Crystal & Symmetry & System & Theory & Remark & Result & observed \\
\hline
Sr$_{2}$CdO$_{3}$ & Imm2 & - & AM05 & without LO-TO splitting & top optical phonon 481 cm-1 & - \\
BaRaPb$_{2}$F$_{8}$ & P4/mmm & - & PBE0-1/3+SOC & - & calculated band gap 6.3 eV & - \\
BaSrCaF$_{6}$ & Imm2 & - & HSE06 hybrid DFT & - & calculated band gap 8.8 eV & - \\
ZrO$_{2}$ & P4$_{2}$/nmc & ε_[001] = -2%, uniaxial & MS-B86bl & - & calculated smallest direct gap 4.359 eV & ZrO2 (tetragonal, P42/nmc): smallest direct gap = 5.87 eV (film, nanostructure, 5 nm layers in Al2O3 nanolaminate, Al2O3 absorption subtracted, optical transmission and reflection) \\
ordered Ga$_{0.25}$Al$_{0.75}$N & C2/m & at p = 8 GPa & PET-OMat-S (machine-learned potential) & - & volume 8 Å³/atom & - \\
CaFe2O4-type SrSc$_{2}$O$_{4}$ & - & - & MACE-MPA-0 (machine-learned potential) & - & lowest optical phonon at the zone centre (negative if imaginary) 84.17 cm⁻¹ & - \\
PbRu$_{2}$O$_{6}$ & P$\bar{3}$1m & - & HSE12s & - & volume 13 Å³/atom & - \\
Si2TeS3 & C2 & - & r2SCAN meta-GGA & - & mean distance from S to its 2 nearest neighbours 2.147 Å; mean distance from Te to its 2 nearest neighbours 2.500 Å & - \\
tetragonal BaPdSnSi2 & #107 & on the lattice of BaPdGeSi2 & HSE06 hybrid DFT & - & density of states within about 0.2 eV of the Fermi level 0.274 states/eV per atom & - \\
Hf$_{4}$BN$_{3}$ & Pm$\bar{3}$m & - & DFT-LDA & - & density of states within about 0.2 eV of the Fermi level 0.276 states/eV per atom & - \\
InAl$_{3}$P$_{2}$As$_{2}$ & R3m & +2% isotropic strain within the (0001) plane & HSE06 hybrid DFT & - & calculated band gap 2.1 eV & - \\
LaYMn$_{2}$Co$_{2}$Sb$_{4}$ & C222 & - & DFT (PBEsol) & - & energy of formation -0.3 eV/atom & - \\
MgScAuCu & F$\bar{4}$3m & - & r2SCAN meta-GGA & - & energy of formation -0.5 eV/atom & - \\
anti-ReO3 Cu$_{3}$N & - & +2.4% biaxial (110) strain at constant perpendicular cell length & HSE06 hybrid DFT & - & lowest optical phonon at the zone centre (negative if imaginary) 102.7 cm⁻¹ & - \\
Hf$_{4}$PtCu & P4/mmm & - & SevenNet-0 (machine-learned potential) & without LO-TO splitting & top optical phonon 141 cm-1 & - \\
AcCuOTe & P4/nmm & - & r2SCAN+D4 & without LO-TO splitting & top optical phonon 405 cm-1 & - \\
Nb$_{2}$CuCS$_{2}$ & P3m1 & at p = 2.5 GPa & r2SCAN meta-GGA & - & volume 14 Å³/atom & - \\
TaWMo$_{4}$ & Cmmm & -3% isotropic strain within the (010) plane & EAM (force field) & - & lowest optical phonon at the zone centre (negative if imaginary) 132.8 cm⁻¹ & - \\
AlB2-type YSi$_{2}$ & - & ε_[1$\bar{1}$00] = +2.4%, uniaxial & HISS & without LO-TO splitting & top optical phonon 479 cm-1 & - \\
Ba$_{2}$Sn & I4/mmm & - & vdW-DF2 & - & energy of formation -0.4 eV/atom & - \\
Zr3TiSi4 & Pm & - & DFT (PBEsol) & - & calculated band gap 0.0 eV & - \\
Cu$_{8}$PdPt & P4/m & constrained to the Ir$_{8}$PdPt lattice & DFT (PBEsol) & - & lowest optical phonon at the zone centre (negative if imaginary) 75.82 cm⁻¹ & - \\
NaCaAs & F$\bar{4}$3m & - & r2SCAN50 & - & calculated band gap 4.4 eV & - \\
NbGaBr$_{6}$ & R$\bar{3}$ & - & r2SCAN meta-GGA & - & density 4.211 g/cm³; mean distance to the nearest neighbour 2.597 Å; lattice constant a 6.822 Å; lattice constant c 18.84 Å; mean distance from the Br site to its first shell of neighbours 2.535 Å & - \\
Ca$_{2}$CdTe$_{2}$S & Immm & - & r2SCAN meta-GGA & - & mean electron mass 0.69 m_e & - \\
Lu$_{4}$HfZrN$_{6}$ & C2/m & - & r2SCAN+SOC & doubtful: it includes the strain energy of another functional's geometry & energy of formation -2.1 eV/atom & - \\
Al$_{4}$BAs$_{3}$Sb$_{2}$ & R3m & at p = 1 GPa & PET-OMat-S (machine-learned potential) & without LO-TO splitting & top optical phonon 601 cm-1 & - \\
La$_{2}$CoNiS$_{6}$ & R$\bar{3}$ & - & r2SCAN meta-GGA & - & density 5.208 g/cm³; mean distance to the nearest neighbour 2.430 Å; lattice constant a 6.716 Å; lattice constant c 14.39 Å; mean distance from the S site to its 2 nearest neighbours 2.335 Å & - \\
LaScNi$_{2}$Sn$_{2}$ & P$\bar{3}$m1 & at p = 1 GPa & DFT (PBEsol) & - & volume 20 Å³/atom & - \\
InAl$_{3}$P$_{3}$Sb & Pmm2 & - & DFT (PBEsol) & without LO-TO splitting & top optical phonon 420 cm-1 & - \\
SrPdF$_{6}$ & Fm$\bar{3}$m & - & HSE06 hybrid DFT & doubtful & hole mass (harmonic mean over directions) 5.591 m_e & - \\
Ti2W3C5 & Amm2 & - & DFT (PBEsol) & - & volume 10 Å³/atom & - \\